DFT results

BAs (space group F-43m) doped with 5.7×10²⁰ cm⁻³ C occupying 1.56% of the As sublattice, periodic array of neutral dopants, at the undoped r2SCAN lattice, no spin-orbit coupling by HSE06 on r2SCAN geometries (remark: not checked against measurements) -> carrier group velocity at the Fermi surface divided by that of the pristine host band, corrected for the array's zone folding 1, Fermi-surface spectral weight of the unfolded band 98 %, C contribution to the band at the Fermi level 1.0 %, percentage contribution of the replaced atom to the undoped band at the Fermi level 0.9 %